Simulation summary

Crystal; Space group; System; Functional; Remark; Result
intermetallic Be2Re; -; slab model of the (10-10) surface, t ≈ 11 Å, outermost Be atoms replaced with Ga; PBEsol; -; "avg. NN distance rNN 2.273 Å; thickness d from the bottommost to the topmost atom 11.05 Å; substituent–host NN distance in the slab 2.481 Å"
intermetallic Pt2Ag; P2/m; -; LDA; -; electronic DOS in a window of about ±0.4 eV centered on the Fermi energy 0.965 states/eV per atom
ordered LaIr2As0.5P1.5; P-4m2; neutral interstitial Ir, 30-atom cell, μi = μi(pure element); r²SCAN+D3(BJ)-ATM; doubtful: the cell, or its vacuum, may be too small for this result; defect formation energy 2.93 eV
Pt3Al; P4/mbm; Zr substituting for Al, 1 in 8; vdW-DF-C09; -; electronic DOS in a window of about ±0.4 eV centered on the Fermi energy 0.563 states/eV per atom
Ga2AlBN4; P-42m; neutral interstitial N, cell size N_atoms = 32; PBEsol+SOC; -; "net spin magnetic moment per cell 1 Bohr magnetons; largest atomic spin magnetic moment 0.452 Bohr magnetons; magnitude of the largest atomic orbital magnetic moment 0.000 Bohr magnetons"
intermetallic Sc2Ag2Al; Cmmm; -; PBEsol; -; electronic DOS in a window of about ±0.2 eV centered on the Fermi energy 0.869 states/eV per atom
ordered W0.5Mo0.5RhCo2; Amm2; -; PBEsol; -; "cell length a 4.133 Å; b-axis lattice constant 5.209 Å; unit cell dimension c 9.024 Å"
L12 ScRh3(3 1 1); -; slab thickness = 7.0 Å; HISS; -; electronic DOS in a window of about ±0.2 eV centered on the Fermi energy 0.547 states/eV per atom
Zr2TaSeS4Te; Cm; -; HSE06+D3(BJ); -; "electronic DOS in a window of about ±0.4 eV centered on the Fermi energy 0.292 states/eV per atom; E_mix (ref. Zr2TaSe5Te and Zr2TaS5Te, both Cm) -3.776 meV per atom"
PbZnSe2 (lead zinc selenide); P63mc; -; vdW-DF2; -; electron effective mass 0.26 mₑ
intermetallic NiAuSn2(1 0 0); Pmmn; slab thickness = 7.7 Å; mTASK; -; work function φ 4.02 eV
Ba6PdAg5; C2/m; neutral Pd interstitial, 36-atom cell; HSEsol; -; electronic DOS in a window of about ±0.4 eV centered on the Fermi energy 0.643 states/eV per atom